Calculated properties

According to HSE06, the (110) surface of CsAuC2 (P4/mmm) (16.7 Å film) has a surface formation energy of 0.11 J/m2.